Computed values

At the hybrid DFT (HSE06) level, a C atom (bonded to 3 Si at 1.87 to 1.89 Å and 1 Sb at 2.09 Å; bonded to the added Sb; 1.4 Å into the 4H-SiC from the interface at the Si face (0001) of 4H-SiC) at a Si dangling bond (backed by three C) with Sb in place of the Si (charge +1; spin moment 1 μB; 0.5 Å into the 4H-SiC from the interface at the Si face (0001) of 4H-SiC) in a stack of SiO2/4H-SiC (polar faces) (remark: one small model of the interface) shows an IAO partial charge on C in the ground state of -1.05 e.